With r2SCAN meta-GGA, we obtain for cubic MgPb<sub>2</sub>TeO<sub>6</sub> a mean electron effective mass of 0.49 electron masses. Calculations on PbZnTe<sub>2</sub> in P-4m2 with SCAN yield a mean electron effective mass of 0.23 electron masses. Calculations on HfZr<sub>3</sub>O<sub>8</sub> in Amm2 ((001) plane strained biaxially by -3%, remaining dimensions unchanged) with r2SCAN meta-GGA yield a mean electron effective mass of 0.93 electron masses. With DFT (PBEsol), we obtain for a 2D slab of Pb<sub>3</sub>GeSSe<sub>2</sub>Te (uniaxial Δa/a<sub>0</sub> = +1.5% at fixed transverse dimensions, with a the shortest lattice vector) a mean electron effective mass of 0.15 electron masses. Calculations on InB2AlN4 in P3m1 with DFT (PBE) yield a mean electron effective mass of 0.38 electron masses. Calculations on WMoS<sub>4</sub> in P-6m2 ([11-20] axis strained uniaxially by -1%) with GFN1-xTB (tight binding) (remark: doubtful: it relaxed to a cell whose proportions differ from the given one's by over 8%) yield a mean electron effective mass of 0.87 electron masses. With DFT (PBEsol), we obtain for TaNSe in C2/m (remark: doubtful: the gap is so narrow that the bands may be inverted) a mean electron effective mass of 0.61 electron masses. With DFT (PBE), we obtain for BaCaOSe in P4/mmm (at 3 GPa) a mean electron effective mass of 0.38 electron masses. With r2SCAN meta-GGA, we obtain for Sc4AlInN6 in Pm (remark: doubtful) a mean electron effective mass of 0.42 electron masses. Calculations on CuZn<sub>2</sub>ScS<sub>4</sub> in I-42m with PW91 yield a mean electron effective mass of 0.74 electron masses. With DFT (PBE), we obtain for α-gallium phosphate in P3<sub>1</sub>21 ((0001) in-plane biaxial strain of +2.4%) a mean electron effective mass of 0.52 electron masses. Calculations on KLaSn<sub>2</sub>O<sub>6</sub> in P4/mmm ((110) in-plane biaxial strain of +1%) with r2SCAN+rVV10 yield a mean electron effective mass of 0.23 electron masses. With DFT (PBE), we obtain for HfZr3S8 in P-4m2 a mean electron effective mass of 0.20 electron masses. With DFT (PBE), we obtain for chalcopyrite beryllium silicon nitride ([001] axis strained uniaxially by -1.6%) a mean electron effective mass of 0.36 electron masses. Calculations on W<sub>3</sub>MoO<sub>12</sub> in I4mm ([110] axis strained uniaxially by +2%) with DFT-LDA (remark: doubtful: the gap is so narrow that the bands may be inverted) yield a mean electron effective mass of 0.22 electron masses. Calculations on CsAlS2 in Fd-3m with DFT (PBEsol) yield a mean electron effective mass of 0.33 electron masses.